Calculations on the intermediate in the aqueous cleavage of the Ga-As bond of Ga(OH)2(H2O)-AsH2 (a cluster model of GaAs) by water (1 further explicit water, in pure water, hydrolysis; at this point: with the bond whole and no new group other than water on the metal) with B3LYP-D4/C-PCM yield a Ga(central)–As(leaving) bond length of 2.510 Å.